DFT results

crystal	space group	functional	n∞	high-frequency relative permittivity	real refractive index (589 nm)	optical birefringence (λ → ∞)	birefringence (λ = 589 nm)	direct absorption onset at α = 1 μm⁻¹ [eV]
SrSn3Se4	Pm	r2SCAN+rVV10 shifted to the HSE06 gap	3.63	13.2	4.49	0.389	0.710	1.00